First-principles data

At the ωB97M-V//ωB97X-D3(BJ) (ωB97X-V for some structures) level, the insertion WF6(g) + SiF2(g) → W(SiF3)F5(g) (remark: this method missed its lab check on activation energies) shows an activation enthalpy at 298 K (from separated reactants, singlet path) of 57.1 kJ/mol. At the r2SCAN-D4//ωB97X-D3(BJ) level, the gas-phase conversion of HfCl4 to Hf(SiH3)Cl3 via silylation by SiH4 with release of HCl (remark: not checked against measurements; the saddle lies below the separated products) shows an activation enthalpy at 298 K (from separated reactants, singlet path) of 186.8 kJ/mol. At the PBE0-D3(BJ)//ωB97X-D3(BJ) level, the gas-phase addition VOCl3 + CH3OH → V(CH3O)(OH)Cl3 (remark: not checked against measurements) shows an activation enthalpy at 298 K (from separated reactants, singlet path) of 106.7 kJ/mol. According to ωB97M(2)//PBE0-D3(BJ), the gas-phase reaction WOF4 + NH3 → WOF3(NH2) + HF (remark: not checked against measurements; the barrier from the reactants' complex may be much higher) has an activation enthalpy at 298 K (one step, from separated reactants) of 71.8 kJ/mol. At the CCSD(T)//ωB97X-D3(BJ) level, the gas-phase abstraction AlH(CH3)2 + CH3 → AlH(CH2)(CH3) + CH4 (remark: the same calculation in ωB97M-V missed its lab check on activation energies) shows an activation enthalpy at 298 K (from separated reactants, doublet path) of 47.0 kJ/mol. At the ωB97M(2)//PBE0-D3(BJ) level, the gas-phase reaction Al(C2H5)3 → AlH(C2H5)2 + C2H4 (remark: the same calculation in ωB97M-V missed its lab check on main-group barriers) shows an activation enthalpy at 298 K (one step) of 128.4 kJ/mol. At the CCSD(T)//PBE0-D3(BJ) level, the gas-phase reaction Al(C2H5)F2 → AlHF2 + C2H4 (remark: the same calculation in ωB97M-V missed its lab check on main-group barriers) shows an activation enthalpy at 298 K (one step) of 168.7 kJ/mol. At the ωB97M(2)//PBE0-D3(BJ) level, the gas-phase reaction Pt(MeCp)Me3 + H2 → Pt(MeCp)HMe2 + CH4 (remark: not checked against measurements; oxidative addition wasn't searched) shows an activation enthalpy at 298 K (one step, from separated reactants) of 192.8 kJ/mol. At the PW6B95-D3(BJ)//ωB97X-D3(BJ) level, gas-phase ligand exchange between WF6 and Si2H6 to form WHF5 and SiH3SiH2F (remark: not checked against measurements) shows an activation enthalpy at 298 K (from separated reactants, singlet path) of 102.4 kJ/mol. At the ωB97M-V//ωB97X-D3(BJ) level, the oxidative-addition channel of the gas-phase Ir(acac)(CO)2 + SiH2Cl2 reaction leading to Ir(SiH2Cl)(acac)Cl(CO)2 (acac: acetylacetonate) (remark: this method missed its lab check on activation energies; part of the path wasn't followed, so the barrier may be higher) shows an activation enthalpy at 298 K (from separated reactants, singlet path) of 75.8 kJ/mol. At the ωB97M-V//PBE0-D3(BJ) level, the gas-phase reaction Rh(MeCp)(chd) + H2 → RhH(chd) + MeCpH (chd: 1,3-cyclohexadiene) (remark: not checked against measurements; the saddle lies below the separated products; oxidative addition wasn't searched) shows an activation enthalpy at 298 K (one step, from separated reactants) of 179.1 kJ/mol, a Gibbs energy of activation at 298 K and 1 bar (one step, from separated reactants) of 211 kJ/mol, a Gibbs energy of activation at 500 K and 1 bar (one step, from separated reactants) of 235 kJ/mol and a Gibbs energy of activation at 700 K and 1 bar (one step, from separated reactants) of 259 kJ/mol. At the PBE0-D3(BJ) level, the gas-phase reaction GeCl3(OiPr) → GeCl3(OH) + propene (remark: not checked against measurements) shows an activation enthalpy at 298 K (one step) of 217.2 kJ/mol and an activation entropy at 298 K and 1 bar (one step) of 9 J/(mol K). At the r2SCAN-D4//PBE0-D3(BJ) level, the gas-phase reaction Sb(SiMe3)3 + H2O → Sb(SiMe3)2(OH) + SiHMe3 (remark: not checked against measurements; the barrier from the reactants' complex may be much higher) shows an activation enthalpy at 298 K (one step, from separated reactants) of 202.2 kJ/mol. At the ωB97M-V//ωB97X-D3(BJ) level, the gas-phase silylation TaBr5 + SiH4 → Ta(SiH3)Br4 + HBr (remark: not checked against measurements) shows an activation enthalpy at 298 K (from separated reactants, singlet path) of 132.5 kJ/mol. According to ωB97M-V//PBE0-D3(BJ), the gas-phase reaction Si(nPr)Cl3 + H2O → SiCl3(OH) + C3H8 (remark: not checked against measurements; the barrier from the reactants' complex may be much higher) has an activation enthalpy at 298 K (one step, from separated reactants) of 187.5 kJ/mol, a Gibbs energy of activation at 298 K and 1 bar (one step, from separated reactants) of 234 kJ/mol, a Gibbs energy of activation at 500 K and 1 bar (one step, from separated reactants) of 266 kJ/mol and a Gibbs energy of activation at 700 K and 1 bar (one step, from separated reactants) of 298 kJ/mol. At the PW6B95-D3(BJ)//ωB97X-D3(BJ) level, the gas-phase protolysis Ti(N(CH3)2)4 + CH3OH → Ti(N(CH3)2)3(CH3O) + HN(CH3)2 (remark: the same calculation in ωB97M-V missed its lab check on activation energies) shows an activation enthalpy at 298 K (from separated reactants, singlet path) of -4.9 kJ/mol.